diamond cubic Si in Fd-3m, In on Si's site next to interstitial O, charge 0, Cs symmetry by RPBE at r²SCAN's lattice => mean distance from O to 2 Si neighbours (for the defect's O, 64-site cell, one k-point) 1.651 Å
4H-SiC in P63mc, Ge on Si's site next to O on C's site, 4H polytype, charge 0, C1 symmetry by HSE06 at r²SCAN's lattice => mean distance from O to 2 Si neighbours (for the defect's O) 1.672 Å